Calculated properties

r2SCAN meta-GGA run on Pt5InSn in P4/mmm finished: Pt 5d electron count per atom (filled states) = 9.0, platinum 5d band centre (filled states only, Fermi level at zero) = -2.96 eV, In 5s electron count per atom (filled states) = 1.1, indium 5s band centre (filled states only, Fermi level at zero) = -6.65 eV, In 5p electron count per atom (filled states) = 2.1, indium 5p band centre (filled states only, Fermi level at zero) = -4.66 eV